First-principles data

formula; symmetry; system; method; remark; total spin magnetic moment of the cell [μB]; largest single-site spin moment (m_max) [μB]
titanium(IV) oxide (TiO₂); P3₁21; F-for-O substitution, 1 in 18; r2SCAN+D3(BJ)-ATM; -; 0.998; 0.210
smithsonite (ZnCO3); R-3c; Sb substituting for Zn, 1 in 6; PBE+D3(BJ); -; 1; 0.606
cubic diamond (carbon); -; neutral H interstitial, 32-atom cell; DFT-PBE; -; 1; 0.124
willemite-II Si3N4; I-43d; Al substituting for Si, 16.7% Al; DFT-PBEsol; doubtful; 0.228; 0.022